Simulation summary

* reaction CHCl₃(g) + e⁻ → CHCl₂(g) + Cl⁻(g): B2GP-PLYP-D3(BJ)//ωB97X-D3(BJ) (remark: not checked against measurements) thermodynamic threshold (T = 0 K) -0.46 eV
* dissociative electron capture by gaseous SiOBr₂ to give SiBr₂⁻ and atomic oxygen: ωB97M-V//ωB97X-D3(BJ) (remark: not checked against measurements) thermodynamic threshold (T = 0 K) 4.00 eV
* gas-phase dissociative ionization e⁻ + MgHEt → MgEt⁺ + H + 2 e⁻: ωB97M-V//ωB97X-D3(BJ) (remark: not checked against measurements) thermodynamic threshold (T = 0 K) 9.38 eV
* gas-phase dissociative electron attachment e⁻ + IrCp(NCMe) → Ir(NCMe) + Cp⁻, NCMe: acetonitrile: PBE0-D3(BJ)//ωB97X-D3(BJ) (remark: not checked against measurements) thermodynamic threshold (T = 0 K) 1.76 eV
* the gas-phase ion-pair formation e⁻ + MgHEt → MgEt⁺ + H⁻ + e⁻: ωB97M-V//ωB97X-D3(BJ) (remark: not checked against measurements) thermodynamic threshold (T = 0 K) 8.62 eV
* electron-impact cracking of FeF₂(CO)₄ gas to FeF₂(CO)₃⁺ + CO + 2e⁻: ωB97M-V//ωB97X-D3(BJ) (remark: not checked against measurements; a ground state's spin is unsure) thermodynamic threshold (T = 0 K) 8.70 eV
* the gas-phase dissociative electron attachment e⁻ + NbO2Br → NbO2⁻ + Br: PBE0-D3(BJ)//ωB97X-D3(BJ) (remark: not checked against measurements) thermodynamic threshold (T = 0 K) 2.39 eV
* gas-phase ion-pair formation e⁻ + CF2=CFCH=CH2 → CH2CCFCF2⁺ + H⁻ + e⁻, parent molecule: 1,1,2-trifluoro-1,3-butadiene: ωB97M-V//ωB97X-D3(BJ) (remark: not checked against measurements) thermodynamic threshold (T = 0 K) 11.11 eV
* gas-phase ion-pair formation e⁻ + GeF4(NCMe) → GeF4⁻ + MeCN⁺ + e⁻, NCMe: acetonitrile: r2SCAN-D4//ωB97X-D3(BJ) (remark: not checked against measurements) thermodynamic threshold (T = 0 K) 10.47 eV
* gas-phase ion-pair dissociation e⁻ + Si(SiH₃)F₂ → Si(SiH₃)F⁺ + F⁻ + e⁻: ωB97M-V//ωB97X-D3(BJ) (remark: not checked against measurements) thermodynamic threshold (T = 0 K) 10.13 eV
* electron-induced loss of a singly charged fluorine cation from gas-phase RuF₄ leaving neutral RuF₃ and 2 free electrons: CCSD(T)//ωB97X-D3(BJ) (remark: not checked against measurements) thermodynamic threshold (T = 0 K) 20.83 eV
* the gas-phase dissociative ionization e⁻ + WOCl4(NHMe2) → WOCl3(NHMe2)⁺ + Cl + 2 e⁻: PBE0-D3(BJ)//ωB97X-D3(BJ) (remark: not checked against measurements) thermodynamic threshold (T = 0 K) 9.89 eV